We ran r2SCAN+rVV10 on the reaction HF(g) → HF(surface, split or whole) on β-Si3N4(0001) precovered with 6.0 F nm⁻² and 6.0 NH nm⁻², with a further 5.3 HF nm⁻² adsorbed (1.50 nm² slab cell) (remark: not checked against measurements; a rebuilt layer, which a real surface needn't reach) and found that its incremental reaction energy, averaged from 4.0 per nm² up to this coverage is -1.27 eV.

When the reaction O(surface) + Br2(g) → 2 Br(surface) + 1/2 O2(g) on initially pristine α-Al2O3(1-102) after substitution of 2 Br for each of 6.6 O atoms per nm² (1.22 nm² slab cell) is calculated with RPBE//r2SCAN+rVV10 (remark: not checked against measurements; a rebuilt layer, which a real surface needn't reach), the mean energy of reaction for building up this coverage from zero is 1.10 eV.

When the reaction Cl(g) → Cl(surface) on Cl/Ta(110) with 3.3 Cl atoms nm⁻² adsorbed on the originally clean surface (0.92 nm² slab cell) is calculated with rev-vdW-DF2//r2SCAN+rVV10 (remark: r2SCAN+rVV10 missed its lab check), the mean energy of reaction for building up this coverage from zero is -4.83 eV.